First-principles data

crystal & symmetry & case & lab value & theory & remark & result \\
\hline
Sr2ZnNP & P2_1/m & - & - & PET-OMAD-S (machine-learned potential) & - & K0 56 GPa \\
Zr3Ti3GaSb2 & P-62m & neutral Zr vacancy, 27-atom cell & - & HSE06 & - & density of states within about 0.4 eV of the Fermi energy 0.446 states/eV per atom \\
AlSb & P42/mnm & (110) surface, 13.3 Å film & AlSb (F-43m): ionisation energy = 5.22 eV (single crystal, (110) face, 2e+17 carriers per cm³, 300 K, p-type, photoemission threshold) & HISS+SOC & - & E_vac − E_VBM 5.5 eV \\
FeOsIn6 & Pmn21 & - & - & TM & doubtful: it includes the strain energy of another functional's geometry & mixing enthalpy with respect to P42/mnm OsIn3 and P42/mnm FeIn3 2.217 meV/atom \\
Cu2CdO4 & I4_1/a & - & - & PBEsol & - & heat of formation -0.7 eV/atom \\
tetrataenite (NiFe) & - & vanadium-on-Fe substitution, 1 in 16 & - & PBEsol & doubtful & lattice parameter a 2.466 Å; c 3.546 Å; avg. dopant–NN distance (12 neighbors) 2.484 Å; ΔV/V (per-atom volumes) 0.175 % \\
Rh6NiPt & Cmmm & - & - & PBEsol & doubtful: it relaxed to a cell whose proportions differ from the given one's by over 8% & mixing enthalpy with respect to I4/mmm Rh3Ni and I4/mmm Rh3Pt 8.518 meV/atom; Poisson's ratio from the Hill-averaged bulk and shear moduli 0.275; longitudinal sound speed in the polycrystalline material 5.983 km s⁻¹; vt (polycrystal) 3.333 km s⁻¹; Debye characteristic temperature from elastic data 465.5 K \\
Mg2Si3O8 & C2/m & (1 1 0) slab, 4.7 Å film & - & PBEsol & - & surface energy γ 1.1 J/m2 \\
ScCu4P2 & R-3m & - & - & HSE06 & - & density of states within about 0.2 eV of the Fermi energy 0.131 states/eV per atom \\
Hf2ZrNi2Si3 & C2/m & - & - & r2SCAN+rVV10 & - & density of states within about 0.4 eV of the Fermi energy 0.500 states/eV per atom \\
D019 Ni3Sn & - & Be_{Sn} center, 1 in 6 & - & PET-MAD-S 1.6 (machine-learned potential) & - & energy of substitution 0.6 eV \\
ScNi2Sb & Fm-3m & (1 1 0) slab, 6.5 Å film & - & LDA & doubtful & density of states within about 0.2 eV of the Fermi energy 0.726 states/eV per atom \\